Crystal; Space group; Case; Functional; Remark; Result
ε-indium monoselenide; P6̄m2; Bi(Se) (site 1 of 2), Bi doping level: 6.25%; PBE+D3(BJ); doubtful; "net spin moment of the cell 0.303 μB; largest spin moment on one atom 0.018 μB"
laitakarite (Bi₄Se₃); -; V(Bi)[0] (next to 6 Se), 28-atom supercell; r2SCAN+D3(BJ); doubtful; "net spin moment of the cell 0.491 μB; largest spin moment on one atom 0.055 μB"
alpha-tungsten trioxide; P4/ncc; N(O) (next to 1 W), N doping level: 8.33%; WC; -; "net spin moment of the cell 1 μB; largest spin moment on one atom 0.218 μB"
Ga6Se5S; -; As substituting for Se (site 5 of 5) in a sheet, 1 in 15; PBE+D3(BJ); -; "net spin moment of the cell 1 μB; largest spin moment on one atom 0.173 μB"
ZrO2; P42/nmc; Ta substituting for Zr, 12.5% Ta; DFT-PBEsol; -; net spin moment of the cell 0.905 μB
GaAl3O6; R3; Sn substituting for Al (site 2 of 3), 16.7% Sn; DFT-PBEsol; doubtful; "net spin moment of the cell 0.439 μB; largest spin moment on one atom 0.160 μB"
ordered BiSbSe₀.₅S₁.₅Te; -; V(Te)[0] (next to 2 Bi and 4 Sb) in a sheet, 20-atom supercell; WC; doubtful; "net spin moment of the cell 0.203 μB; largest spin moment on one atom 0.031 μB"
α-silicon nitride; P31c; S(N) (site 1 of 4), 1/16 substitution; DFT (LDA); doubtful; "net spin moment of the cell 0.033 μB; largest spin moment on one atom 0.002 μB"
NiRb₂Te₂; C2/m; Bi(Te), 1/14 substitution; DFT-r2SCAN; -; "net spin moment of the cell 1 μB; largest spin moment on one atom 0.368 μB"
ordered W₀.₇₅Mo₀.₂₅SeTe; P3m1; Br(Se) (site 3 of 4), 1/12 substitution; DFT (LDA); doubtful; "net spin moment of the cell 0.320 μB; largest spin moment on one atom 0.061 μB"
lanthanum aluminate (LaAlO₃); I4/mcm; V(Al)[0], 40-atom supercell; DFT-r2SCAN; -; "net spin moment of the cell 3 μB; largest spin moment on one atom 0.222 μB"
Na3SbO4; P2/c; N substituting for O (5-fold site), 6.25% N; LAK; -; "net spin moment of the cell 1 μB; largest spin moment on one atom 0.610 μB"
Ba₂S₄Sn; P2₁/c; As(S) (site 1 of 4), 1/16 substitution; DFT-PBE; -; "net spin moment of the cell 1 μB; largest spin moment on one atom 0.321 μB"
HgMg₂S₂Se; P3m1; Bi(Se), 1/4 substitution; DFT-PBEsol; doubtful: the moment doesn't fit the electron count, so bands are partly filled on this k-mesh; "net spin moment of the cell 0.555 μB; largest spin moment on one atom 0.128 μB"
diamond cubic silicon; -; V(Si)[0], 32-atom supercell; DFT-PBE; doubtful: the moment doesn't fit the electron count, so bands are partly filled on this k-mesh; "net spin moment of the cell 0.664 μB; largest spin moment on one atom 0.039 μB"
sulvanite copper niobium sulfide; P4̄3m; V(Nb)[0], 32-atom supercell; LDA+U; -; "net spin moment of the cell 0.998 μB; largest spin moment on one atom 0.110 μB"
cubic strontium titanate; -; Hᵢ[0], 40-atom supercell; DFT-PBE; -; net spin moment of the cell 1 μB
zinc-blende Si₀.₅Ge₀.₅; F4̄3m; Co(Si), 1/16 substitution; DFT-PBE; -; "net spin moment of the cell 1 μB; largest spin moment on one atom 0.688 μB"
Al₂LaO₆Y; R32; Sn(Al), 1/8 substitution; optB88-vdW; -; "net spin moment of the cell 1 μB; largest spin moment on one atom 0.320 μB"
alpha-quartz beryllium fluoride; P3₁21; V(Be)[0], 27-atom supercell; DFT-PBEsol; -; "net spin moment of the cell 2 μB; largest spin moment on one atom 0.448 μB"
TaNbO5; P2/m; N substituting for O (site 6 of 6), 10% N; DFT-r2SCAN; -; "net spin moment of the cell 1 μB; largest spin moment on one atom 0.285 μB"
zinc aluminum selenide (ZnAl₂Se₄); Ama2; As(Se) (next to 3 Al), As doping level: 12.5%; DFT-PBE; doubtful: the moment doesn't fit the electron count, so bands are partly filled on this k-mesh; "net spin moment of the cell 0.875 μB; largest spin moment on one atom 0.228 μB"
InAl3O6; R3; neutral Al vacancy (site 1 of 3), 40-atom cell; DFT-PBEsol; -; "net spin moment of the cell 3 μB; largest spin moment on one atom 0.334 μB"
YCuZnP2; P3m1; Hf substituting for Y, 1 in 6; DFT-PBEsol; doubtful; "net spin moment of the cell 0.307 μB; largest spin moment on one atom 0.068 μB"
HfTiO4; P21/m; neutral Hf vacancy, 24-atom cell; DFT-PBE; doubtful: the cells may be in different spin or electronic states, so their differences needn't come from the stated change; "net spin moment of the cell 4 μB; largest spin moment on one atom 0.772 μB"
Cu2InGaO4; P-3m1; Hg substituting for Ga, 1 in 4; PBE+D3(BJ); -; "net spin moment of the cell 1.008 μB; largest spin moment on one atom 0.095 μB"
ordered Ge₁.₅Si₁.₅N₄; P6̄; Bi(Ge), 1/6 substitution; r2SCAN+rVV10; doubtful; net spin moment of the cell 1 μB
Ge3Si6C; Cm; neutral H interstitial, 30-atom cell; optB88-vdW; doubtful: the moment doesn't fit the electron count, so bands are partly filled on this k-mesh; "net spin moment of the cell 0.688 μB; largest spin moment on one atom 0.187 μB"
spinel magnesium thiochromite; -; Pd(Cr), Pd doping level: 12.5%; LAK; -; "net spin moment of the cell 19.98 μB; largest spin moment on one atom 3.057 μB"
Li2ZrF6; P-31m; neutral Cu interstitial, 27-atom cell; TPSS; -; "net spin moment of the cell 1 μB; largest spin moment on one atom 0.178 μB"
ordered Sn₀.₂₅Si₀.₇₅O₂; Immm; V(Si)[0] (site 1 of 2), 48-atom supercell; r2SCAN+D3(BJ); -; "net spin moment of the cell 3.926 μB; largest spin moment on one atom 0.409 μB"
Ba₂CaMoO₆; I4/m; V(Ba)[0], 30-atom supercell; DFT-PBE; -; "net spin moment of the cell 2 μB; largest spin moment on one atom 0.421 μB"